amorphous gallium zinc oxide with an atomic Ga:Zn ratio of 1:5, O atom (bonded to 1 Ga and 3 Zn; 3.14 Å from the defect) at an O vacancy (charge +2; the missing O was bonded to 4 Zn; nearest metals Zn at 2.1 Å, Zn at 2.3 Å, Zn at 2.3 Å, Zn at 2.4 Å and Zn at 2.9 Å) / DFT (r2SCAN) (remark: not checked against measurements; a learned potential made the glass; without the cell's charged background, about 0.2 eV higher per unit of positive charge; with the core hole its sign may differ) / initial-state O 1s core-level shift (CLS) from the mean O binding energy in the defect-free film: 0.74 eV / change in the atom's initial-state O 1s binding energy on introducing the defect: 0.35 eV